DFT results

Crystal & Space group & System & Functional & Remark & Result \\
\hline
NbP (niobium monophosphide) & I4_1md, #109 & isolated 1.09 nm thick (112) slab, non-symmetric slab, 10 layers of atoms, niobium-terminated upper face decorated with ordered chlorine adatoms at an areal density of 3.4 nm⁻² & r2SCAN & magnetic here, unlike the bulk, perhaps spuriously; functionals differ widely on its moments & maximum atomic magnetic moment 0.44 Bohr magnetons; lowest site magnetic moment (largest moment taken as positive) -0.02 Bohr magnetons; summed site magnetic moments Σm_i per 21-atom cell 0.72 Bohr magnetons \\
α-cristobalite SiO2(101) with a single-silanol density of 4.9 nm⁻² & - & band of the bend of CH bonded to two C and O (mixed with the umbrella of CH3 bonded to C; 6 modes per cell) at the reacting site after the step O-H* + Hf(OiPr)4 → O-Hf(OiPr)3* + iPrOH, 1.6 nm² supercell & PBEsol & not checked against measurements; another conformer than in r2SCAN+rVV10; the product may have lower forms; rough, from few k-points & IIR per cell (in-plane, x + y) 20 km/mol \\